Simulation summary

At the PBEsol+DMFT level, Cu1 Nb2 Sb3 [#115] shows a largest lasting moment of a d shell in the paramagnet of 0.190 μB, a largest instantaneous moment of a d shell of 1.767 μB and a mass enhancement of the quasiparticles of 1.137.
At the PBEsol+DMFT level, Ga2 Ni1 S4 [#12] (-4.5% axial strain in the [010] direction) shows a largest lasting moment of a d shell in the paramagnet of 1.751 μB and a largest instantaneous moment of a d shell of 1.833 μB.
According to PBEsol+DMFT, Ni2 Sb1 Sn1 [#187] (+2.4% (0001) biaxial strain) has a largest lasting moment of a d shell in the paramagnet of 0.054 μB, a largest instantaneous moment of a d shell of 0.973 μB and a mass enhancement of the quasiparticles of 1.252.
According to PBEsol+DMFT, Li1 Te2 V1 [#194] (-1% (0001) biaxial strain) has a largest lasting moment of a d shell in the paramagnet of 0.307 μB and a largest instantaneous moment of a d shell of 2.064 μB.
At the PBEsol+DMFT level, Ir2 Ni1 W1 [#123] shows a largest lasting moment of a d shell in the paramagnet of 0.112 μB, a largest instantaneous moment of a d shell of 1.051 μB and a mass enhancement of the quasiparticles of 1.131.
At the PBEsol+DMFT level, Cd3 Mn1 O4 [#47] (remark: not the ground state) shows a largest lasting moment of a d shell in the paramagnet of 4.859 μB and a largest instantaneous moment of a d shell of 4.873 μB.
At the PBEsol+DMFT level, Co5 Ta1 [#65] shows a largest lasting moment of a d shell in the paramagnet of 0.550 μB, a largest instantaneous moment of a d shell of 1.540 μB and a mass enhancement of the quasiparticles of 1.818.
At the PBEsol+DMFT level, Ir1 Ru1 [#141] shows a largest lasting moment of a d shell in the paramagnet of 0.118 μB, a largest instantaneous moment of a d shell of 1.574 μB and a mass enhancement of the quasiparticles of 1.116.
According to PBEsol+DMFT, Mg2 O4 Ti1 [#164] (+3% shear deformation between [1-100] and [0001]) has a largest lasting moment of a d shell in the paramagnet of 0.040 μB and a largest instantaneous moment of a d shell of 1.223 μB.
At the PBEsol+DMFT level, Cu3Au-type TiPt3 shows a largest lasting moment of a d shell in the paramagnet of 0.092 μB, a largest instantaneous moment of a d shell of 1.553 μB and a mass enhancement of the quasiparticles of 1.076.
According to PBEsol+DMFT, Cr1 Se2 [#205] has a largest lasting moment of a d shell in the paramagnet of 3.180 μB and a largest instantaneous moment of a d shell of 3.449 μB.
At the PBEsol+DMFT level, Br5 Cs2 Mo1 O1 [#107] (+3% (001) biaxial strain) shows a largest lasting moment of a d shell in the paramagnet of 0.943 μB and a largest instantaneous moment of a d shell of 1.762 μB.
According to PBEsol+DMFT, delafossite PdCoO2 [#166] (+3.6% shear deformation between [11-20] and [1-100]) has a largest lasting moment of a d shell in the paramagnet of 0.041 μB, a largest instantaneous moment of a d shell of 1.032 μB and a mass enhancement of the quasiparticles of 1.216.
According to PBEsol+DMFT, stannite Ag2CoSnS4 has a largest lasting moment of a d shell in the paramagnet of 2.837 μB and a largest instantaneous moment of a d shell of 2.878 μB.
According to PBEsol+DMFT, As2 Ba1 Co1 Ni1 [#119] has a largest lasting moment of a d shell in the paramagnet of 0.459 μB, a largest instantaneous moment of a d shell of 1.496 μB and a mass enhancement of the quasiparticles of 1.475.
According to PBEsol+DMFT, Cd2 Sn1 Ti1 [#123] has a largest lasting moment of a d shell in the paramagnet of 0.332 μB, a largest instantaneous moment of a d shell of 1.789 μB and a mass enhancement of the quasiparticles of 1.292.
At the PBEsol+DMFT level, BaRu2GeP [I4mm] shows a largest lasting moment of a d shell in the paramagnet of 0.070 μB, a largest instantaneous moment of a d shell of 1.439 μB and a mass enhancement of the quasiparticles of 1.115.
At the PBEsol+DMFT level, SrNiCuSi [P63mc] shows a largest lasting moment of a d shell in the paramagnet of 0.036 μB, a largest instantaneous moment of a d shell of 0.916 μB and a mass enhancement of the quasiparticles of 1.107.
At the PBEsol+DMFT level, Rh2 Sc1 Zr1 [#225] shows a largest lasting moment of a d shell in the paramagnet of 0.066 μB, a largest instantaneous moment of a d shell of 1.209 μB and a mass enhancement of the quasiparticles of 1.069.
According to PBEsol+DMFT, Ca1 Cr4 Mn1 Se8 [#216] (+0.5% axial strain in the [111] direction) has a largest lasting moment of a d shell in the paramagnet of 4.797 μB and a largest instantaneous moment of a d shell of 4.819 μB.
According to PBEsol+DMFT, Fe3Sn2Pb [Amm2] has a largest lasting moment of a d shell in the paramagnet of 1.759 μB, a largest instantaneous moment of a d shell of 2.298 μB and a mass enhancement of the quasiparticles of 4.505.
At the PBEsol+DMFT level, geikielite (MgTiO3) [#148] (+1% (11-20) biaxial strain) shows a largest lasting moment of a d shell in the paramagnet of 0.034 μB and a largest instantaneous moment of a d shell of 1.168 μB.
At the PBEsol+DMFT level, S3 Te1 V1 W1 [#156] shows a largest lasting moment of a d shell in the paramagnet of 0.731 μB, a largest instantaneous moment of a d shell of 1.952 μB and a mass enhancement of the quasiparticles of 1.664.
At the PBEsol+DMFT level, Rh1 Te1 Y1 [#216] (-1.6% (111) biaxial strain) shows a largest lasting moment of a d shell in the paramagnet of 0.000 μB and a largest instantaneous moment of a d shell of 1.096 μB.
At the PBEsol+DMFT level, Fe2CoIr6 [P-31m] (+4.5% biaxial strain in the (0001) plane) shows a largest lasting moment of a d shell in the paramagnet of 2.276 μB and a largest instantaneous moment of a d shell of 2.625 μB.
At the PBEsol+DMFT level, Cu1 Ni1 O2 [#47] shows a largest lasting moment of a d shell in the paramagnet of 1.874 μB and a largest instantaneous moment of a d shell of 1.905 μB.
According to PBEsol+DMFT, TiNiGe [P-62m] has a largest lasting moment of a d shell in the paramagnet of 0.135 μB, a largest instantaneous moment of a d shell of 1.630 μB and a mass enhancement of the quasiparticles of 1.264.
At the PBEsol+DMFT level, AgCoB [P4/nmm] shows a largest lasting moment of a d shell in the paramagnet of 0.099 μB, a largest instantaneous moment of a d shell of 1.394 μB and a mass enhancement of the quasiparticles of 1.243.
According to PBEsol+DMFT, Au2MnGeS4 [I-4] (on the lattice of Ag2MnGeS4) has a largest lasting moment of a d shell in the paramagnet of 4.757 μB and a largest instantaneous moment of a d shell of 4.783 μB.
According to PBEsol+DMFT, TaRu5Si4 [P4/mmm] (at 8 GPa) has a largest lasting moment of a d shell in the paramagnet of 0.041 μB, a largest instantaneous moment of a d shell of 1.432 μB and a mass enhancement of the quasiparticles of 1.058.
At the PBEsol+DMFT level, Ru2PtAl3 [Cmmm] (at 4.5 GPa) shows a largest lasting moment of a d shell in the paramagnet of 0.000 μB, a largest instantaneous moment of a d shell of 1.347 μB and a mass enhancement of the quasiparticles of 1.083.
According to PBEsol+DMFT, B1 C1 Ru4 Sc2 Si2 [#38] has a largest lasting moment of a d shell in the paramagnet of 0.000 μB, a largest instantaneous moment of a d shell of 1.450 μB and a mass enhancement of the quasiparticles of 1.051.